With ωB97M-V/C-PCM//B3LYP-D4, we obtain for the aqueous cleavage of the Si-H bond of SiH(SiH3)(OH)-H (a cluster model of silicon) by OH⁻ (3 further explicit waters, etchant at 1 mol/L, associative path) (remark: this method missed its lab check; in ωB97M-V/SMD it lies below a neighboring minimum, so is no barrier from that side) a ΔG‡ for H transfer via TS3 measured from the separated reactants at 25 °C of 10.9 kJ/mol.
With r2SCAN, we obtain for interstitial O near the interface of Hf0.5Zr0.5O2/SiO2 on Si(001) (0.7 Å into the amorphous SiO2 from interface 2, the first interface of SiO2 with Hf0.5Zr0.5O2, bonded to 1 Hf + 2 Zr at charge 0, bonded to 1 Hf + 2 Si at charge -2, Fermi level at the VBM of Si, against O2 molecules) (remark: one site in one model; the defect moves or rebonds away from this site; not checked against measurements) a formation energy of the 0 charge state of 1.09 eV.
With HISS, we obtain for an As dangling-bond defect (backbonds to one As, one Ga and one In) with the dangling-bond As exchanged for S, near the interface of Al2O3 on As-terminated In0.5Ga0.5As(001) (within In0.5Ga0.5As at 1.3 Å from interface 2, formed by Al2O3 and the lower In0.5Ga0.5As(001) surface terminated by arsenic) (remark: one site in one model; one charge is only metastable; the same calculation in HSE06 missed its lab check) a Fermi level position above the In0.5Ga0.5As VBM where the stable charge state changes between 0 and -1 of 0.90 eV and a Fermi level position above the In0.5Ga0.5As VBM where the stable charge state changes between 0 and -2 of 0.85 eV.
With r²SCAN with half a core hole, we obtain for an O atom (neighbours Ga at 1.83 Å (which has 4 O), Zn at 1.95 Å (4 O), In at 2.08 Å (5 O)) in a-InGaZnO (In:Ga:Zn = 3:1:1) (quenched, defect-free, sample ID 8, 1 eV broadening applied, energy calibrant: measured ZnO peak) (remark: not checked against measurements; a learned potential made the glass) an O K-edge absorption cross section at the 1st of 2 peaks of 1.18 Mb and a cross section at the 2nd of 2 maxima in the O K-edge NEXAFS of 0.68 Mb.